Calculated properties

the aqueous oxidation of the Si-Si bond of SiH(GeH3)(SiH3)-SiH3 (a cluster model of SiGe) by HO2⁻ (3 additional explicit water molecules, 1 M etchant, stepwise oxidation, alternative to the lowest pathway found) was studied in ωB97M-V/C-PCM//B3LYP-D4 (remark: this method missed its lab check), where its Gibbs energy barrier at 25 °C (largest rise from the reactants or any minimum reached first) equals 50.9 kJ/mol.

Within rev-vdW-DF2, P in place of one Si atom 0.6 Å below the Si-terminated hexagonal MoSi2(10-11) surface (remark: this method missed its lab check on pure metals) is found to have a substitution energy (P taken from gaseous PH3 minus 3/2 H2, Si returned to solid Si) of -0.69 eV and a segregation energy (from the like site 4.5 Å deep, negative if this site is favored) of -0.61 eV.

the gas-phase reaction SiH3(hmds) → SiH2 + SiMe3(NHSiMe3) (hmds: bis(trimethylsilyl)amido) was studied in transition-state theory on CCSD(T)//PBE0-D3(BJ) (remark: not checked against measurements), where its log10 of the high-pressure rate constant in s⁻¹ (200 °C) equals -19.4, its log10 of the high-pressure rate constant in s⁻¹ (300 °C) equals -13.7 and its log10 of the high-pressure rate constant in s⁻¹ (400 °C) equals -9.6.

thermal ALD of NiSi2 on Si-terminated NiSi2(111) from Ni(dmap)2, then SiH4 (doses: 10 Pa for 2 s then 100 Pa for 10 s, with 5 s purges, dmap: 1-dimethylamino-2-propoxide) was studied in a mean-field microkinetic model on rev-vdW-DF2 (worse than guessing on published processes) (remark: this model missed its lab check; growth from the precursor alone may be false; the model has no sink for the precursor's carbon, so any that stays limits growth; saturation is unsure, as dense layers rebuild the surface; no growth of NiSi2, with solid SiO2 favoured; that may be false, as this functional puts deposition too far uphill; not yet steady), where its net Ni growth per cycle (200 °C) equals 0.00 atoms/nm² and its net Si growth per cycle (200 °C) equals 0.020 atoms/nm².

R3m InGaZnO$_4$ with 11.1% of the In atoms replaced by Si (1.4×10²¹ cm⁻³) (host crystal with unmixed Ga and Zn layers at its undoped r2SCAN lattice constants, regularly spaced neutral dopants, without spin-orbit effects) was studied in TASK on r2SCAN geometries (remark: not checked against measurements), where its Fermi level above the conduction band edge equals 1.242 eV.

Sb on As's site in cubic BAs (F-43m) (neutral, 1e20 defects/cm³) was studied in r2SCAN + T-matrix and Boltzmann transport (remark: this method missed its lab check), where its mean phonon-defect scattering rate from the mass change alone (1.5 THz) equals 0.10 ns⁻¹, its mean phonon-defect scattering rate from the mass change alone (2 THz) equals 0.37 ns⁻¹, its mean phonon-defect scattering rate from the mass change alone (3 THz) equals 3.4 ns⁻¹, its mean phonon-defect scattering rate from the mass change alone (4 THz) equals 31 ns⁻¹, its mean phonon-defect scattering rate from the mass change alone (6 THz) equals 28 ns⁻¹ and its mean phonon-defect scattering rate from the mass change alone (8 THz) equals 27 ns⁻¹.

Within CCSD(T)//ωB97X-D3(BJ), dissociative electron attachment to gas-phase PFBr$_2$ yielding PBr$_2$⁻ + F (remark: not checked against measurements) is found to have a thermochemical threshold energy at 0 K of 2.99 eV.

the gas-phase reaction AlHCl2 → AlCl2 + H was studied in a collision-limit estimate on ωB97M(2)//PBE0-D3(BJ) with Lindemann falloff (remark: not checked against measurements), where its log10 of an upper bound on the rate constant in s⁻¹ (300 °C, in 100 Pa of N2) equals -19.1.

Within RPBE, interstitial H at the coincidence interface of C54 TiSi2(001) with bcc Ta(110) (one solute atom per 1.18 nm², matched at 6:15 surface cells, rotated by 10.7°, Ta strained by 1.6% and 0.2%, with a the shortest axis and c the longest) (remark: the same calculation in r2SCAN missed its lab check; an idealized interface, with no sites tried inside the Ta; the conductor would break within itself first) is found to have a Rice-Wang change in the work of separation per solute atom (negative if embrittling) (solute on the TiSi2 fracture surface) of 0.08 eV.

Within RPBE//r2SCAN+rVV10, the reaction Ge2H6(g) → GeH3* + GeH3* (dissociative adsorption) at two neighbouring rebonded atoms at a step's foot (bare Si and bare Si) on otherwise H-terminated Si(001)-(2×1) with rebonded SB steps (4.73 nm² surface cell) (remark: not checked against measurements) is found to have an adsorption energy before reaction (negative if bound) of 0.07 eV and a reaction energy (from the separated reactants to the product, at the best site found) of -2.09 eV.

An O atom (bonded to 2 In and 2 Ga; 2.93 Å from the defect) at an O vacancy (charge +2; the missing O was bonded to 2 In and 2 Ga; nearest metals Ga at 2.2 Å, In at 2.6 Å, In at 2.7 Å, Ga at 2.7 Å and Ga at 3.4 Å) in In-Ga-O in the amorphous phase (In:Ga at. ratio 2:1) was studied in HSE06 on r2SCAN geometries (remark: such values missed their lab check; a learned potential made the glass), where its quadrupole coupling C_Q of ¹⁷O equals -3.05 MHz.

Within LAK on r2SCAN geometries, an O atom (bonded to 2 In and 1 Ga; 3.96 Å from the defect) at an O vacancy (charge 0; the missing O was bonded to 2 In and 2 Zn; nearest metals In at 1.6 Å, In at 1.9 Å, Zn at 2.4 Å, Zn at 3.1 Å and Ga at 3.6 Å) in reduced-density amorphous InGaZnO$_4$ (ρ = 5.53 g cm⁻³) (remark: such values missed their lab check; a learned potential made the glass) is found to have a quadrupole coupling C_Q of ¹⁷O of 5.64 MHz.

The reaction Hf(NMe2)4 → Hf(NMe2)3* + NMe2* (Hf(NMe2)4 = tetrakis(dimethylamido)hafnium) at a full inhibitor layer of butylamine (bound by BuNH2 → C4H10N* + ½ H2; 2.5 per nm²) on bare Ru(0001) (1.57 nm² cell, gas at 10 Pa) was studied in transition-state theory on optB88-vdW//r2SCAN+rVV10 (remark: not checked against measurements; from a constrained structure, not a true saddle; the inhibitors move aside, over an unknown barrier; with estimated vibrations), where its log10 of the rate constant of the reaction from the adsorbed state in s⁻¹ (250 °C) equals -19.6.

AlY$_2$ (Pnma, #62) (r²SCAN geometry, b < a < c setting) was studied in HSE06 + Boltzmann transport with a constant relaxation time (remark: the same calculation in r2SCAN missed its lab check on Hall coefficients for a constant mean free path), where its ordinary weak-field Hall coefficient at 295 K (negative if electron-like) (field along a) equals 0.272 ×10⁻¹⁰ m³/C, its ordinary weak-field Hall coefficient at 295 K (negative if electron-like) (field along b) equals 2.60 ×10⁻¹⁰ m³/C, its ordinary weak-field Hall coefficient at 295 K (negative if electron-like) (field along c) equals -7.02 ×10⁻¹⁰ m³/C and its ordinary weak-field Hall coefficient at 295 K (negative if electron-like) (averaged over directions) equals -1.38 ×10⁻¹⁰ m³/C.

Within RPBE ΔSCF on r2SCAN+rVV10 geometries, a surface Ni atom (bonded to 4 Si, and to Si of the adsorbate; level with the adsorbate-free surface's top heavy atom) beside reacted Si2Cl6 (split into Cl4Si2 (on Ni and Si) and 2 × Cl (on Si)) on bare Pnma-NiSi(010) (shortest cell edge along b) (0.89 nm⁻² coverage) (remark: its lab check passed, but had no case like this; the thin slab distorts; the surface is metastable, as it has a lower form; other products may be lower) is found to have a core-level Ni 2p3/2 binding-energy shift (relative to the substrate's own line) of -0.02 eV.

CH3F adsorbed on Co/Si-terminated CoSi(100) was studied in rev-vdW-DF2 (remark: this method missed its lab check on binding energies), where its harmonic free energy of adsorption at 10 Pa (200 °C) equals 0.70 eV, its harmonic free energy of adsorption at 10 Pa (300 °C) equals 0.91 eV and its harmonic free energy of adsorption at 10 Pa (400 °C) equals 1.11 eV.

A surface O atom (bonded to Si, and to La of the adsorbate; accepting an H bond from O; 0.3 Å below the adsorbate-free surface's top heavy atom; one of 2 alike) beside the adsorbed product of the step La-O-H* + Hf(NMe2)4 → La-O-Hf(NMe2)3* + HNMe2 (earlier: LaCp3 binds at O-H and loses Cp as CpH, then H2O replaces the grafted group's Cp with OH, releasing CpH (twice)) on α-cristobalite SiO2(101) with 4.9 single silanols per nm² (coverage 0.61 per nm²) was studied in r2SCAN ΔSCF on r2SCAN+rVV10 geometries (remark: its lab check passed, but had no case like this; the product may have lower forms), where its core-level O 1s binding energy (from the vacuum level of the adsorbate-free surface, calibrated to one measured line) equals 535.88 eV, its core-level O 1s binding-energy shift (relative to the substrate's own line) equals -2.09 eV, its initial-state part of the O 1s shift (relative to the substrate's own line) equals -1.45 eV and its final-state (screening) part of the O 1s shift (relative to the substrate's own line) equals -0.64 eV.

gaseous InCl2(NHtBu)⁺ (doublet, cation of: (tert-butylamido)dichloroindium) was studied in ωB97X-D3(BJ) (remark: the ion is at best metastable), where its In-Cl distance (center to ligand) equals 2.250 Å, its In-N distance equals 2.173 Å, its Cl-In-Cl angle equals 142 degrees, its smallest Cl-In-N angle equals 108 degrees and its largest Cl-In-N angle equals 110 degrees.

Within r2SCAN+rVV10, polar o-Hf$_{0.5}$Zr$_{0.5}$O$_2$ co-doped on the cation sublattice with Lu (12.5%) and Ta (12.5%) (σ = 0, Hf$_{12}$Zr$_{12}$Lu$_4$Ta$_4$O$_{64}$ SQS (one configuration), homogeneous P reversal through Pbcm, O anions traversing the metal planes) (remark: not checked against measurements) is found to have a switching barrier of 143.0 meV per formula unit, an energy of the reversed state relative to the start, with the dopants left in place of -0.3 meV per formula unit and a spontaneous polarization (half the charge switched along c) of 67.2 μC/cm².

The reaction O-H* + Hf(NMe2)4 → O-Hf(NMe2)3* + HNMe2 (Hf(NMe2)4 = tetrakis(dimethylamido)hafnium) at a full inhibitor layer of (diethylamino)trimethylsilane (bound by SiMe3(NEt2) + H* → SiC3H9* + C4H11N; 2.5 per nm²), less one molecule per cell, on a-HfO$_2$ (6.7 OH/nm²) (lateral cell area 1.19 nm², under 10 Pa of gas) was studied in transition-state theory on r2SCAN+rVV10 (remark: not checked against measurements; from a constrained structure, not a true saddle; includes a rearrangement of the surface; one patch of a glass that a learned potential made; the top may be a constrained point on the way into the layer; with estimated vibrations), where its log10 of the net rate per site in s⁻¹, ignoring competing reactions (150 °C) equals 4.1, its log10 of the net rate per site in s⁻¹, ignoring competing reactions (250 °C) equals 3.7 and its log10 of the net rate per site in s⁻¹, ignoring competing reactions (350 °C) equals 2.8.

The H–Si complex (H$_{i}$–Si$_{N}$) in beta-Si$_3$N$_4$ (P6$_3$/m, #176) (charge -1, spin 1/2, on the N site with 3 Si at a mean 1.74 Å, about C1 symmetry, nucleus: Si with 4 N at 1.71 to 1.74 Å, 4.75 Å from the atom with the most spin) was studied in DD-PBE0 on HSE06 geometries (remark: this charge is never the stable one), where its net spin on the atom (in its Voronoi cell) equals 0.008 electrons.

Within hybrid DFT (HSE06), substitutional C on the O site (CO) in α-Al$_2$O$_3$ (R$\bar{3}$c, #167) (charge +1, spin 1/2, about C1 symmetry, nucleus: Al with 5 O at 1.85 to 2.00 Å and 1 C at 2.06 Å, 2.06 Å from the atom with the most spin) (remark: this charge is never the stable one) is found to have a quadrupole coupling eQVzz/h of ²⁷Al of -4.12 MHz, a field-gradient asymmetry η of 0.73, a net spin on the atom (in its Voronoi cell) of 0.035 electrons, a net s spin on the atom (in its PAW sphere) of 0.006 electrons, a net p spin on the atom (in its PAW sphere) of 0.013 electrons and a net d spin on the atom (in its PAW sphere) of 0.008 electrons.

the insertion RhCl3(g) + SiH2(g) → Rh(SiH2Cl)Cl2(g) was studied in CCSD(T)//ωB97X-D3(BJ) (remark: the same calculation in ωB97M-V missed its lab check on activation energies; a ground state's spin is unsure; its basis overbinds saddles with such heavy atoms, so the barrier is probably too low), where its transition-state enthalpy at 298 K (relative to the separated reactants, singlet path, step 2 of 2) equals -401.6 kJ/mol.

Within DFT (r2SCAN), RuAl (CsCl structure) Σ3 (112)[1$\bar{1}$0] STGB containing Co substituted for Ru (solute coverage 2.29 atoms/nm²) is found to have a shortest Co-Ru distance of 2.48 Å, a shortest Co-Al distance of 2.56 Å, a Bader charge of the Co solute of -0.34 e and an expansion normal to the boundary, relative to the clean one of -0.02 Å.